First-principles data

Ba$_4$As$_2$ClI [#10], neutral V$_\text{Cl}$ center, 32 atoms per supercell, pure elements as reference by MACE-MPA-0 (machine-learned potential) → formation energy 4.30 eV
AgAl [I4mm], neutral Ag vacancy (site 2 of 4), 24-atom cell, Al-rich by HSE06 (remark: doubtful: it includes the strain energy of another functional's geometry) → formation energy 0.60 eV
TlSe-type KInS$_2$, neutral V$_\text{K}$ center, 32 atoms per supercell, pure elements as reference by PBEsol → formation energy 3.34 eV
La$_4$IrPdTe$_2$ [#10], neutral V$_\text{La}$ center (next to 1 Ir, 2 Pd and 3 Te), 32 atoms per supercell, pure elements as reference by PET-OMat-S (machine-learned potential) → formation energy 2.95 eV